F diffusion along the Σ9 (114)[1-10] symmetric tilt grain boundary in fcc Ir was studied in GGA-PBEsol (remark: the same calculation in r2SCAN missed its lab check), where its segregation energy, E_seg, with respect to the most stable bulk site in Ir (negative for attraction) equals -1.58 eV.